First-principles data

| Compound | Symmetry | Case | Theory | Remark | Result |
|---|---|---|---|---|---|
| (10-10) NiAs-type manganese antimonide surface | P6_3/mmc | 7.1 Å thick film | DFT-PBEsol | - | work function 4.70 eV |
| Li4NaAg3S4 | P-43m | - | SevenNet-0 (machine-learned potential) | - | isotropic shear modulus μ (Hill approximation) 13.23 GPa; Young's modulus E in the Hill approximation 36.16 GPa; highest Γ-point phonon frequency of the simulation cell 282.7 cm⁻¹; energy of mixing ΔE_mix (reference states: LiAgS and LiNaS, both in space group F-43m) -8.424 meV per atom |
| Hf3S4Se2 | - | vanadium substituting for hafnium (next to 5 S and 1 Se) in a sheet, 1 out of 9 | DFT-PBEsol | - | work function 5.72 eV |
| ordered Ge0.5Si0.5C | P-4m2 | indium substituting for germanium, 1 out of 8 | DFT (r2SCAN) | doubtful: it includes the strain energy of another functional's geometry | substitutional energy 2.71 eV |